Computed values

Li₂CoSnO₄ [No. 10] by r2SCAN+U -> hole eff. mass (b direction) 0.77 mₑ
Ba₂H₃Br [No. 164] by r2SCAN -> in-plane (ab) hole effective mass 0.33 mₑ, effective mass of holes in the c direction 32 mₑ